Calculated properties

At the DFT-PBE level, a Ca2NI(11-20) slab in #166 (thickness t = 5.6 Å) shows an electron affinity of 2.54 eV.
According to HSE06+D3(BJ), an AgBiAsI(11-20) slab in #160 (thickness t = 12.5 Å) (remark: doubtful: the cells may differ in a second way, such as a distortion that only some of them made, so their differences needn't come from the stated change) has an electron affinity of 3.93 eV.